Q: What does r²SCAN ΔSCF on r²SCAN+rVV10 geometries give for an F atom (bonded to 2 Ru of the surface) of reacted SF6 (split into F3S (with no bond to the surface) and 3 × F (on Ru)) on Ru(0001)-(2×2) with 0.25 ML of O in hcp sites (at a coverage of 0.99/nm²) (remark: its lab check passed, but had no case like this; other products may be lower)?
A: The core-level F 1s binding energy (from the Fermi level, calibrated to one measured line) is 682.92 eV.

Task: estimate the RPBE ΔSCF on r²SCAN+rVV10 geometries result for an F atom (bonded to 3 Mo of the surface; one of 2 alike) of reacted XeF2 (split into Xe (on Mo) and 2 × F (on Mo)) on pristine molybdenum (110) substrate (at a coverage of 0.89/nm²) (remark: its lab check passed, but had no case like this; other products may be lower).
Answer: core-level F 1s binding energy (from the Fermi level, calibrated to one measured line) 684.63 eV

Q: What does PBEsol ΔSCF on r²SCAN+rVV10 geometries give for a surface F atom (bonded to Hf, and to Hf of the adsorbate; 0.1 Å below the adsorbate-free surface's top heavy atom) beside intact adsorbed HfCl4 on fluorinated monoclinic HfO2(-111) with a surface F density of 18.3 × 10¹⁴ cm⁻² (at a coverage of 0.76/nm²) (remark: its lab check passed, but had no case like this; the surface is metastable, as it has a lower form; partly dissociated, with a bond stretched by over 18%; a bond of the surface opens)?
A: The core-level F 1s binding energy (from the vacuum level of the adsorbate-free surface, calibrated to one measured line) is 691.82 eV.

Q: What does HSE06 ΔSCF on r²SCAN+rVV10 geometries give for an F atom (in F4P; bonded to P; F-P 1.59 Å; one of 2 alike) of reacted PF5 (split into F4HOP (with OH from the slab, with no bond to the surface) and F (on Al)) on hydroxyl-covered (0001) face of alpha-Al2O3 bearing 15.3 bridged OH groups per square nanometre (at a coverage of 0.73/nm²) (remark: its lab check passed, but had no case like this; other products may be lower)?
A: The core-level F 1s binding energy (from the vacuum level of the adsorbate-free surface, calibrated to one measured line) is 691.47 eV.

Task: estimate the PBEsol ΔSCF on r²SCAN+rVV10 geometries result for an F atom (bonded to Xe, and to In of the surface) of intact adsorbed XeF2 on clean amorphous InGaZnO4 (at a coverage of 0.86/nm²) (remark: its lab check passed, but had no case like this; one small patch, and a learned potential made the glass; at best metastable, as a reacted form is lower; less sure, as electrons probably drifted into a level that the hole pulls down).
Answer: core-level F 1s binding energy (from the vacuum level of the adsorbate-free surface, calibrated to one measured line) 690.86 eV

Q: What does r²SCAN ΔSCF on r²SCAN+rVV10 geometries give for an F atom (bonded to Si of the surface; 0.6 Å below the adsorbate-free surface's top heavy atom) of reacted F2 (split into 2 × F (on Si)) on surface of dried amorphous SiO2, with exposed Si atoms under strain and 1.4 free OH per square nanometre (at a coverage of 0.69/nm²) (remark: its lab check passed, but had no case like this; one small patch, and a learned potential made the glass; the surface is metastable, as it has a lower form; other products may be lower)?
A: The core-level F 1s binding energy (from the vacuum level of the adsorbate-free surface, calibrated to one measured line) is 692.81 eV.

Q: What does RPBE ΔSCF on r²SCAN+rVV10 geometries give for an F atom (in C4F5; bonded to C, and to Ti of the surface) of reacted hexafluorobutadiene (split into C4F5 (on Ti) and F (on Ti)) on bare TiN(100) surface (at a coverage of 0.86/nm²) (remark: its lab check passed, but had no case like this; other products may be lower)?
A: The core-level F 1s binding energy (from the Fermi level, calibrated to one measured line) is 687.34 eV.

Q: What does HSE06 ΔSCF on r²SCAN+rVV10 geometries give for an F atom (in F4H3MoN2; bonded to Mo; accepting an H bond from N) of the adsorbed product of the step N-MoF5* + N2H4 → N-MoF4(NHNH2)* + HF (earlier: MoF6 binds at N-H and loses F as HF) on β-Si3N4(0001) surface with 6.0 NH2 and 6.0 NH groups per nm² (at a coverage of 0.67/nm²) (remark: its lab check passed, but had no case like this; the product may have lower forms)?
A: The core-level F 1s binding energy (from the vacuum level of the adsorbate-free surface, calibrated to one measured line) is 687.06 eV.

Q: What does r²SCAN ΔSCF on r²SCAN+rVV10 geometries give for a surface F atom (bonded to Al; level with the surface's top heavy atom; one of 3 alike) of (0001)-oriented AlN with three-quarters of a monolayer of fluorine atoms, referenced to the topmost aluminum layer (remark: its lab check passed, but had no case like this; the slab has an unscreened polarization field)?
A: The core-level F 1s binding energy (from the vacuum level, calibrated to one measured line) is 690.78 eV.

Q: What does PBEsol ΔSCF on r²SCAN+rVV10 geometries give for an F atom (bonded to W) of intact adsorbed WF6 on bare RuAl(110) surface (at a coverage of 1.00/nm²) (remark: its lab check passed, but had no case like this; partly dissociated, with a bond stretched by over 18%; at best metastable, as a reacted form is lower)?
A: The core-level F 1s binding energy (from the Fermi level, calibrated to one measured line) is 683.72 eV.

Q: What does PBEsol ΔSCF on r²SCAN+rVV10 geometries give for an F atom (bonded to C) of intact adsorbed CF on bare NiAl(110) surface (at a coverage of 1.08/nm²) (remark: its lab check passed, but had no case like this; at best metastable, as a reacted form is lower)?
A: The core-level F 1s binding energy (from the Fermi level, calibrated to one measured line) is 684.98 eV.

Task: estimate the HSE06 ΔSCF on r²SCAN+rVV10 geometries result for an F atom (bonded to Si of the surface; one of 2 alike) of reacted F2 (split into 2 × F (on Si)) on bare (100)-oriented silicon surface with asymmetric dimers in a primitive (2×2) pattern (at a coverage of 0.85/nm²) (remark: other products may be lower).
Answer: core-level F 1s binding energy (from the vacuum level of the adsorbate-free surface, calibrated to one measured line) 690.29 eV

Q: What does HSE06 ΔSCF on r²SCAN+rVV10 geometries give for an F atom (in C4F4; bonded to C, and to Zr of the surface) of reacted hexafluorobutadiene (split into C4F4 (on O and Zr) and 2 × F (on Zr)) on pristine monoclinic ZrO2(-111) (at a coverage of 0.75/nm²) (remark: its lab check passed, but had no case like this; other products may be lower)?
A: The core-level F 1s binding energy (from the vacuum level of the adsorbate-free surface, calibrated to one measured line) is 691.61 eV.

Task: estimate the RPBE ΔSCF on r²SCAN+rVV10 geometries result for an F atom (bonded to W, and to Si of the surface; F-W 2.25 Å, F-surface Si 1.68 Å) of intact adsorbed WF6 on clean (010) face of orthorhombic NiSi (Pnma, shortest axis b) (at a coverage of 0.89/nm²) (remark: its lab check passed, but had no case like this; the thin slab distorts; the surface is metastable, as it has a lower form; partly dissociated, with a bond stretched by over 18%; at best metastable, as a reacted form is lower).
Answer: core-level F 1s binding energy (from the Fermi level, calibrated to one measured line) 685.90 eV

Q: What does RPBE ΔSCF on r²SCAN+rVV10 geometries give for an F atom (bonded to N; one of 3 alike) of intact adsorbed NF3 on pristine rhodium (111) substrate (at a coverage of 1.01/nm²) (remark: its lab check passed, but had no case like this; at best metastable, as a reacted form is lower)?
A: The core-level F 1s binding energy (from the Fermi level, calibrated to one measured line) is 685.43 eV.

Q: What does r²SCAN ΔSCF on r²SCAN+rVV10 geometries give for an F atom (bonded to C; F-C 1.34 Å; one of 3 alike) of gaseous hexafluoroacetylacetone (enol) (Hhfac) (isolated gas-phase molecule)?
A: The core-level F 1s binding energy (from the vacuum level, calibrated to one measured line) is 694.52 eV, the core-level F 1s binding-energy shift (relative to F bonded to H in gaseous HF) is 0.22 eV, the initial-state part of the F 1s shift (relative to F bonded to H in gaseous HF) is 1.80 eV and the final-state (screening) part of the F 1s shift (relative to F bonded to H in gaseous HF) is -1.58 eV.

Q: What does HSE06 ΔSCF give for an added F atom (bonded to 1 C at 1.43 Å; 0.7 Å into the amorphous SiO2 from the interface at the C face (000-1) of 4H-SiC) at a C dangling bond (backed by three Si) with added F (charge 0; at the interface at the C face (000-1) of 4H-SiC) in a stack of polar-face SiO2/4H-SiC interface model 3 (remark: atoms' shifts narrowly missed their lab check; one small model of the interface)?
A: The core-level F 1s binding energy (from the valence band maximum of 4H-SiC, calibrated to one measured line) is 684.03 eV.